First-principles data

Task: estimate the MGGAC result for ZnIn₂SnP₄ in I4̄2m.
Answer: calculated smallest direct gap 1.793 eV

Q: What does DFT-r2SCAN give for Ca₃Sn₂O₇ in Cmmm?
A: The calculated smallest direct gap is 2.923 eV.